Simulation summary

[transition-state theory on optB88-vdW//r²SCAN+rVV10] clean Ru(0001), reaction Ru(EtCp)(dmpd) → C14H19Ru* + H* (by C-H scission; Ru(EtCp)(dmpd) = (2,4-dimethylpentadienyl)(ethylcyclopentadienyl)ruthenium) at a full inhibitor layer of acetic acid (bound by AcOH → C2H3O2* + ½ H2; 7.6 per nm²), 1.57 nm² cell, gas at 10 Pa (remark: not checked against measurements; from a constrained structure, not a true saddle; the inhibitors move aside, over an unknown barrier; with estimated vibrations): Ea(from adsorbed state, 250 °C) in the Arrhenius rate law = 3.74 eV, log10 of the rate constant from the adsorbed state in s⁻¹ at 250 °C = -22.0, log10 of the reaction probability per impingement at T = 250 °C = -35.8